First-principles data

As3Ga4InN2 (R3m) by DFT-PBEsol => lowest optical phonon frequency at Γ (imaginary shown as negative) 39.93 cm-1
AlInNb2O8 (P2) by DFT-HSE06 => formation energy per atom -2.59 eV/atom
Ba10CdMg (I4/mmm) by MACE-MPA-0 (machine-learned potential) => atomic volume 55.2 Å³ per atom
B35 iron germanide by TM => formation energy per atom -0.19 eV/atom
AsBi3Ge2Zn2 (C2) by LAK => DOS within ~0.2 eV of E_F 0.032 states/eV per atom
Se2Te (C2) by optPBE-vdW (remark: doubtful: it relaxed to a cell whose proportions differ from the given one's by over 8%) => lowest optical phonon frequency at Γ (imaginary shown as negative) 98.87 cm-1
CMo3NNb (Imm2) by DFT-PBEsol => formation energy per atom -0.43 eV/atom
Ca2N4TiZr (P2/m), under 4 GPa pressure by DFT-HSE06 => cell parameter a 5.514 angstrom, lattice constant b 3.194 angstrom, length of lattice vector c 5.780 angstrom, density ρ 4.734 g/cm³, average nearest-neighbor distance 2.217 angstrom, average distance from the Ti site to its 6 nearest neighbors 2.141 angstrom
GeLa4Pt2Si5 (Fmm2) by DFT-HSE06 => DOS within ~0.4 eV of E_F 0.367 states/eV per atom, mixing energy relative to La2PtGe3 and La2PtSi3 in the Pmm2 structure -5.249 meV atom⁻¹
manganese metasilicate (R-3), +1.6% (0001) biaxial strain, out-of-plane dimension fixed by DFT-PBEsol (remark: without LO-TO splitting) => highest-frequency Γ mode without LO–TO splitting 737 cm-1
strontium gallate (Pnma), in the SrAl2O4 lattice by DFT-HSE06 => lowest optical phonon frequency at Γ (imaginary shown as negative) 103.1 cm-1
KTlPbI4 (Cm) by DFT-r2SCAN => atomic volume 43.9 Å³ per atom
N2WZn (P6_3/mmc), under biaxial strain of -2.25% in the (10-10) plane by DFT-r2SCAN => length of lattice vector c 10.55 angstrom, density ρ 12.01 g/cm³, average nearest-neighbor distance 2.109 angstrom, shortest N–X distance (X in the first shell) 2.101 angstrom, distance from nitrogen to the furthest atom in its first coordination sphere 2.178 angstrom, strain perpendicular to the (10-10) plane 1.410 %
Br6CaInNaSr (R3) by MACE-MPA-0 (machine-learned potential) => formation energy per atom -1.84 eV/atom
Zr4CoPd (P4/mmm) by DFT-r2SCAN => cell parameter a 3.268 angstrom, length of lattice vector c 10.88 angstrom, density ρ 7.579 g/cm³, average nearest-neighbor distance 2.852 angstrom
Ga2PdS4 (C2/m) by DFT-HSE06 => DOS within ~0.2 eV of E_F 0.314 states/eV per atom